Computed values

PBE+D3(BJ) predicts that a nanosheet of ordered HfSe0.75S1.25 (space group Cm) (1L nanosheet) has a cleavage energy of 0.4 J/m².
LDA predicts that a nanosheet of ordered AlSe0.5S0.5 (space group P63mc) (2 ML) has a cleavage energy of 0.1 J/m².
PBE+D3(BJ) predicts that a nanosheet of HfTe2 (space group P-3m1) (4 ML) has a cleavage energy of 0.6 J/m².
PBE predicts that a nanosheet of 3R graphite (C) (3 ML) (remark: doubtful: it includes the strain energy of another functional's geometry) has a cleavage energy of -0.1 J/m².
PBE+D3(BJ) predicts that a nanosheet of CuSnO2 (space group P4mm) (1L nanosheet) has a cleavage energy of 0.4 J/m².
PBE+D3(BJ) predicts that a nanosheet of NbHfSe4 (space group P2/m) (2 ML) has a cleavage energy of 0.6 J/m².
PET-OMAD-S+D3(BJ) (machine-learned potential) gives a nanosheet of NbOI2 (space group C2) (2 ML) a cleavage energy of 0.5 J/m².
PBE+D3(BJ) predicts that a sheet of BiNbS2Se2 (space group Pm) (2 layers) has a cleavage energy of 0.4 J/m².
vdW-DF gives a nanosheet of alpha-AgF2 (space group Pbca) (1L nanosheet) a cleavage energy of 0.6 J/m².
PBE+D3(BJ) gives a nanosheet of ordered W0.5Mo0.5O2 (space group Cm) (1L nanosheet) a cleavage energy of 0.5 J/m².
LDA predicts that a sheet of InP (space group P4/nmm) (2 layers) (remark: doubtful: it includes the strain energy of another functional's geometry) has a cleavage energy of 0.7 J/m².
MACE-MPA-0+D3(BJ) (machine-learned potential) gives a nanosheet of tetragonal AgI (3 ML) a cleavage energy of 0.3 J/m².
PET-MAD-S 1.6+D3(BJ) (machine-learned potential) gives a nanosheet of ordered GaTe0.5Se0.5 (space group P63mc) (3 ML) a cleavage energy of 0.3 J/m².
LDA gives a sheet of GeCr2SiTe6 (space group R3) (2 layers) a cleavage energy of 0.2 J/m².
r2SCAN+D3(BJ) gives a sheet of 1T-TiSe2 (space group P-3m1) (3 layers) a cleavage energy of 0.4 J/m².
PBE+D3(BJ) gives a sheet of rhombohedral Sb2Se3 (space group R-3m) (2 layers) a cleavage energy of 0.4 J/m².